Computed values

Formula, Case, Theory, Remark, "Ru 3d5/2 binding energy (referenced to the Fermi level, calibrated to one measured line) [eV]", Ru 3d5/2 binding energy shift relative to the substrate peak [eV]
"Ru(0001), with a quarter layer of O in hcp hollows (2×2)", "surface Ru atom (bonded to O and 9 Ru, and to 2 C and Cr of the adsorbate; 0.9 Å below the adsorbate-free surface's top heavy atom; one of 3 alike) beside intact adsorbed Cr(CO)6, coverage 0.99 per nm²", PBEsol ΔSCF on r2SCAN+rVV10 geometries, "its lab check passed, but had no case like this; at best metastable, as a reacted form is lower", 280.19, 0.20